First-principles data

Be6PbGe5P12 in C2 / r²SCAN / ρ: 3.83 g/cm3 / ΔE vs. competing phases: 45 meV atom⁻¹ / energy of cohesion: 3.86 eV per atom
WO3 in Pnma / r2SCAN+U / ρ: 7.46 g/cm3 / ΔE vs. competing phases: 82 meV atom⁻¹; vs experimental value: WO3 (P21/c): density = 7.16 g/cm³
calcium metatantalate in P-31m / r²SCAN / ρ: 6.92 g/cm3 / ΔE vs. competing phases: 45 meV atom⁻¹ / energy of cohesion: 7.11 eV per atom
Sb2TeSe2 in R3m / r2SCAN+rVV10 / ρ: 6.05 g/cm3 / ΔE vs. competing phases: 9 meV atom⁻¹ / energy of cohesion: 2.93 eV per atom
La6GeTe7 in R3 / r2SCAN+rVV10 / ρ: 6.73 g/cm3 / ΔE vs. competing phases: -7 meV atom⁻¹ / energy of cohesion: 5.14 eV per atom
NbVO5 in Pnma / r2SCAN+rVV10 / ρ: 3.24 g/cm3 / energy of cohesion: 6.43 eV per atom
yttrium tungsten nitride (YWN3) in R3c / r²SCAN / ρ: 8.55 g/cm3 / ΔE vs. competing phases: 46 meV atom⁻¹ / energy of cohesion: 6.46 eV per atom
yttrium nickel chloride (YNiCl) in R-3m / r2SCAN+rVV10 / ρ: 4.60 g/cm3 / ΔE vs. competing phases: 231 meV atom⁻¹ / energy of cohesion: 4.69 eV per atom / electronic DOS g(EF): 0.29 per eV per atom